First-principles data

formula, symmetry, case, theory, work function [eV], observed
Co2MgLa2 (001) surface, "P4/mbm, tetragonal", -, r2SCAN meta-GGA, 2.2, -
RuCa2Si2 (20-1) surface, "C2/m, monoclinic", -, r2SCAN meta-GGA, 2.4, -
Au5Pm (100) surface, "F-43m, cubic", -, r2SCAN meta-GGA, 4.7, -
Ta2ZrC3 (01-12) surface, "P-3m1, trigonal", -, r2SCAN meta-GGA, 3.4, -
Be2RhNi (110) surface, "Fm-3m, cubic", no spin, r2SCAN meta-GGA, 4.9, -
Ni5O8 (0001) surface, "R-3m, rhombohedral", -, r2SCAN meta-GGA, 4.9, -
Dy2Ta3Ge4, P21/c, (001) surface, r2SCAN meta-GGA, 3.5, -
Cu2Sc (112) surface, "I4/mmm, tetragonal", -, r2SCAN meta-GGA, 3.0, -
Ni2CoTi (111) surface, "P4/mmm, tetragonal", -, r2SCAN meta-GGA, 4.8, -
Zn3Pd4Y2 (021) surface, "Cmce, orthorhombic", -, r2SCAN meta-GGA, 4.0, -
Nb2Te (001) surface, "P4/nmm, tetragonal", -, vdW-DF3-opt2, 4.1, -
RuNiNd (001) surface, "Imma, orthorhombic", -, r2SCAN meta-GGA, 3.2, -
SnLa5Se4 (310) surface, "I4/m, tetragonal", -, r2SCAN+rVV10, 2.7, -
Hf3C2N (10-13) surface, "P-3m1, trigonal", -, DFT (PBEsol), 3.5, -
fcc In (100) surface, -, -, r2SCAN+rVV10, 4.0, "In (tetragonal, I4/mmm): work function = 4.12 eV"
Sn2Mn3 (102) surface, "Pnma, orthorhombic", -, r2SCAN meta-GGA, 4.4, -
Sc2LaSi4 (100) surface, "Immm, orthorhombic", -, r2SCAN meta-GGA, 3.7, -
SnRh2Sc6 (100) surface, "Immm, orthorhombic", -, r2SCAN meta-GGA, 2.9, -
eta-Mn3N2, I4/mmm, (114) surface, r2SCAN meta-GGA, 3.7, -
Au3Zr2 (110) surface, "P4/nmm, tetragonal", -, r2SCAN+rVV10, 4.3, -
Al3Ru4Ti (114) surface, "I4/mmm, tetragonal", -, RPBE, 4.5, -
RuNi2Sc8 (20-1) surface, "C2/m, monoclinic", no spin, r2SCAN meta-GGA, 3.2, -
AlHf3 (30-31) surface, "P6_3/mmc, hexagonal", -, r2SCAN meta-GGA, 3.8, -
GaAuBa (201) surface, "P2_13, cubic", -, r2SCAN meta-GGA, 3.0, -
Ti9ScN9 (-121) surface, "P-1, triclinic", -, r2SCAN meta-GGA, 2.7, -
V2TaC2 (01-15) surface, "R-3m, rhombohedral", -, r2SCAN meta-GGA, 4.1, -
Nb2TaB4 (015) surface, "Immm, orthorhombic", -, r2SCAN meta-GGA, 4.5, -
NbYSi (001) surface, "P4/nmm, tetragonal", -, r2SCAN meta-GGA, 2.4, -
Ta3Ge2 (201) surface, "P4/mbm, tetragonal", -, r2SCAN meta-GGA, 4.5, -
AlMoRu2 (110) surface, "Fm-3m, cubic", -, r2SCAN meta-GGA, 4.7, -
Hf4ThN6 (130) surface, "Cmcm, orthorhombic", -, r2SCAN meta-GGA, 1.9, -
GaY6Te3S2 (131) surface, "C2/m, monoclinic", -, r2SCAN+rVV10, 3.1, -